DFT results

We ran B3LYP-D4/C-PCM with no outer waters on aqueous [Ca(C3H3O4)(H2O)6]⁺ (dodecahedral, singlet, ligand bound by 2 carboxyl O, protonated at carboxyl O; ligand, in any protonation state: malonate) and found that its shortest Ca–O(carboxyl) bond length is 2.470 Å, its Ca–O(ligand carboxyl) bond length (max.) is 2.546 Å, its shortest calcium–water bond length is 2.414 Å and its longest Ca–water bond distance is 2.492 Å.